We ran r²SCAN on W6O15N (Cm) and found that its energy of formation is -2.15 eV/atom.

We ran r²SCAN on ZnB3As3Se (R3m) and found that its volume is 15.9 Å³/atom.

When cubic perovskite PbMoO3 (Pm-3m) (compare: mixture) is calculated with LDA, the calculated band gap in LDA is 0.00 eV.

We ran Boltzmann equation in r2SCAN on Sc7As3Se6 (P4/mmm) (temperature: 300) and found that its mean width of the phonons, as a share of their frequency, in r2SCAN at 300 K is 1.0 % and its share of the lattice thermal conductivity that is tunnelling between modes at 300 K by the Boltzmann equation in r2SCAN is 8.78 %.

When Zr2CTe (R-3m) is calculated with GGA-PBEsol, the volume is 17.9 Å³/atom.

We ran r2SCAN+rVV10 on MgTeS3 (R3c) and found that its density is 3.65 g/cm³, its energy above competing phases is 100 meV/atom and its cohesive energy is 3.29 eV/atom.

We ran r²SCAN on Sn3GeO8 (Cmmm) and found that its density is 6.78 g/cm³, its energy above competing phases is 30 meV/atom and its cohesive energy is 4.86 eV/atom.

When Cu7Ge2 (P-62m) is calculated with linear response in r2SCAN, the electron-phonon coupling λ in r2SCAN is 0.30.

We ran r²SCAN on Ti4ZnB4 (Immm) and found that its bulk modulus is 193 GPa.

When ErMgHg2(211) (Fm-3m) is calculated with r²SCAN, the surface energy is 1.06 J/m2.

We ran LDA on Ac2AsI2 (R-3m) and found that its shear modulus is 13 GPa and its Young's modulus is 34 GPa.

We ran r2SCAN+rVV10 on InSn3Sb (Imm2) and found that its energy of formation is -0.06 eV/atom.

We ran r²SCAN on Cs2Al2OSe3(210) (P-1) and found that its surface energy is 0.18 J/m2.

When K4Sr28Pb11Bi28 (P23) is calculated with r2SCAN+rVV10, the bulk modulus is 27 GPa.

When AlReO4 (Cmmm) is calculated with r²SCAN, the volume is 9.8 Å³/atom.

When Sc4Ga4Ti7GeNb4Sb4O48 (Cm) is calculated with r²SCAN, the shear modulus is 102 GPa and the Young's modulus is 262 GPa.